Calculated properties

DFT-LDA predicts that a neutral V_Mg center (site 1 of 3) in Cu1 Ga1 Mg6 O8 in P4/mmm (32 atoms per supercell) has a DOS near E_F (about ±0.4 eV) of 0.141 states/eV per atom. PBEsol+D3(BJ) predicts that a Sb_Te center in 1T-silicon ditelluride in P-3m1 (1/36 substitution) (remark: doubtful) has a DOS near E_F (about ±0.4 eV) of 0.439 states/eV per atom. SOGGA11 gives a neutral V_Ti center in Au2 Sn1 Ti1 in P4/mmm (32 atoms per supercell) a DOS near E_F (about ±0.4 eV) of 0.682 states/eV per atom. HSEsol gives Hf1 Si8 Ti1 Zr2 in Amm2 a DOS near E_F (about ±0.4 eV) of 0.205 states/eV per atom. optB88-vdW gives a Cl_Se center (site 3 of 3) in Pd1 Se6 Ta2 in C2/m (1/30 substitution) a DOS near E_F (about ±0.4 eV) of 0.186 states/eV per atom. HSE12s gives Co2 La1 Pt3 in Cmmm a DOS near E_F (about ±0.4 eV) of 0.332 states/eV per atom, an electron spin polarization in an energy window around E_F of -18.99 % and a maximum site-projected spin moment of 2.595 μ_B. r2SCAN meta-GGA predicts that a neutral V_La center (next to 2 P, 1 Sb and 3 Te) in La8 P3 Sb1 Te4 in R-3m (32 atoms per supercell) has a DOS near E_F (about ±0.4 eV) of 0.363 states/eV per atom. BEEF-vdW predicts that WN (tungsten mononitride) in Cmcm has a DOS near E_F (about ±0.4 eV) of 0.332 states/eV per atom. r²SCAN+D3(BJ)-ATM gives a neutral V_Ta center in In1 Nb6 Ta1 in Pm-3 (32 atoms per supercell) a DOS near E_F (about ±0.4 eV) of 1.035 states/eV per atom. MS-B86bl gives Ga1 Si1 Sr1 in P-6m2 a DOS near E_F (about ±0.4 eV) of 0.348 states/eV per atom. r2SCAN meta-GGA predicts that a neutral Ge_Rh center in Ba1 Ge2 Pd1 Rh1 in I-4m2 (25 atoms per supercell) has a DOS near E_F (about ±0.4 eV) of 0.487 states/eV per atom. r2SCAN meta-GGA gives an Y_Ti center in tistarite (titanium sesquioxide) (1/16 substitution) a DOS near E_F (about ±0.4 eV) of 0.464 states/eV per atom. DFT (PBEsol) gives a Ti_Ge center in Co2 Ge1 Mn1 in Fm-3m (1/8 substitution) a DOS near E_F (about ±0.4 eV) of 0.409 states/eV per atom, an electron spin polarization in an energy window around E_F of 65.13 %, a total spin moment per cell of 40 μ_B and a maximum site-projected spin moment of 3.101 μ_B. r2SCAN meta-GGA predicts that a neutral Au vacancy (site 1 of 2) in Pd12Au3Bi in P4/mmm (32-atom cell) has a DOS near E_F (about ±0.4 eV) of 1.003 states/eV per atom. HSE06 hybrid DFT gives Ir3 S8 in R-3 a DOS near E_F (about ±0.4 eV) of 0.176 states/eV per atom. DFT (PBEsol) predicts that a neutral Mg vacancy in Mg3Y in Pm-3m (32-atom cell) has a DOS near E_F (about ±0.4 eV) of 0.822 states/eV per atom.